First-principles data

formula & space group & case & functional & result \\
\hline
SiC: 4H-SiC with 3 C and 1 O added, and 2 Si removed, structure 862e5e & - & - & our DFT code (PBEsol) & relative energy (starting structure = 0) -4.48 eV \\
(110) antiperovskite La$_{3}$InO surface & - & - & r2SCAN+rVV10 & surface energy γ 1.3 J m⁻² \\
GaSb with 25% AlSb, doped with 10^20.6 cm⁻³ Zn, grown at 700 °C with anion share 0.75 and 10^−1 bar of hydrogen, annealed at 400 °C & - & - & VASP (PBEsol) & log10 of the hole concentration in cm⁻³ 20.60 \\
BaRuP & P4/mmm & no spin & r2SCAN+rVV10 & formation energy from the elements -0.9 eV/atom \\